{"compound": "CaO6SrTi2", "space_group": "Cmcm", "method": "HSE06", "theoretical smallest direct band-gap energy E_g,dir [eV]": 3.62, "theoretical electronic band gap E_g with SOC included [eV]": 3.59}
{"compound": "cubic Ge2Lu2O7", "method": "HSE06", "theoretical smallest direct band-gap energy E_g,dir [eV]": 5.49, "theoretical electronic band gap E_g with SOC included [eV]": 5.29}
{"compound": "SbSe7Sn4", "space_group": "Cm", "method": "PBEsol", "calculated density [g/cm³]": 6.07, "energy above the convex hull of competing phases [meV atom⁻¹]": 27, "D(E_F) [per eV per atom]": 0.34}
{"compound": "Fe2GeO5", "space_group": "P-1", "method": "Boltzmann equation in r2SCAN+U", "coherence fraction κ_C/κ_L at 300 K (r2SCAN+U, BTE) [%]": 7.71, "mode-averaged phonon linewidth normalized by frequency at 300 K in r2SCAN with a Hubbard U correction [%]": 1.9}
{"compound": "BiCa2F(211) surface", "space_group": "P4/nmm", "method": "r2SCAN+rVV10", "surface formation energy [J/m^2]": 0.69}
{"compound": "Hf3Rb4S14", "space_group": "C2/c", "method": "a photodiode's simulation (drift-diffusion, with HSE06's gap and AMSET on r2SCAN's bands)", "PD bandwidth [GHz]": 0.72, "bandwidth-efficiency product [GHz]": 0.72, "photocurrent density at saturation [A/cm²]": 54.9, "QE at 266 nm [%]": 100}
{"compound": "Ga2Pd2Sr(113) surface", "space_group": "P4/nmm", "method": "r2SCAN", "surface formation energy [J/m^2]": 1.00}
{"compound": "Cu6GeZn", "space_group": "P-6m2", "method": "PBEsol", "square-wire resistivity ρ (w = 8 nm, T = 300 K) [μΩ·cm]": 12.0}
{"compound": "AuGeTe", "space_group": "Pmn21", "method": "r2SCAN", "net spin moment [μB per atom]": 0.00}
{"compound": "AsPSiZn", "space_group": "Cc", "system": "temperature: 300, mass of: P, mass: 74.9", "method": "Boltzmann equation in r2SCAN, with P's mass set to 74.9", "wave-like tunneling fraction of the lattice thermal conductivity at 300 K from the Boltzmann transport equation in r2SCAN with the mass of one element altered [%]": 0.50, "Γ_4ph/Γ_total of heat-carrying phonons at 300 K (r2SCAN, BTE, mass of one element changed) [%]": 7.9, "phonon mean free path at 50% cumulative lattice thermal conductivity at 300 K (BTE, r2SCAN, one element's mass changed) [nm]": 263.1, "BTE-calculated LTC along the a axis at 300 K using r2SCAN with one element assigned a different mass [W/(m K)]": 24.03, "r2SCAN lattice thermal conductivity κ_lat in the b direction at 300 K from the Boltzmann transport equation with one element's mass altered [W/(m K)]": 23.63, "κ_ph ∥ c (300 K, phonon BTE, DFT-r2SCAN, modified mass for one element) [W/(m K)]": 24.46}
{"compound": "CaSb2Zn2", "space_group": "P-3m1", "method": "r2SCAN", "E_form [eV/atom]": -0.57}
{"compound": "O8SnZr3", "space_group": "P-43m", "method": "PBEsol", "E_form [eV/atom]": -3.04}
{"compound": "ordered CdTe0.2S0.8", "space_group": "I-4", "method": "r2SCAN+rVV10", "volume [Å3/atom]": 26.7}
{"compound": "Bi2SrZn", "space_group": "I4/mmm", "method": "G0W0 from r2SCAN", "inelastic lifetime τ of 2 eV electrons in the G0W0 approximation [fs]": 20.1, "electron IMFP at 2 eV (G0W0) [nm]": 8.6, "electron IMFP at 5 eV (G0W0) [nm]": 1.7, "quasihole lifetime at 2 eV from one-shot GW [fs]": 7.2, "inelastic scattering length of holes at 2 eV in the G0W0 approximation [nm]": 4.4}
{"compound": "C4Ca3Rh(001) surface", "space_group": "C2/m", "method": "PET-MAD, on structures that it relaxed and DFT didn't", "remark": "on (001), O next to Ca, H to C and Ca", "energy barrier for H2O(ads) dissociation from a machine learning force field (MLFF), with structures optimised by the same model [eV]": 0.10, "H2O dissociation TS energy from a machine-learning potential on structures it optimized [eV]": -1.06}
{"compound": "Na2Se3Si", "space_group": "Cmc21", "method": "perturbation theory (r2SCAN)", "ε_inf specified in the AMSET settings": 4.1}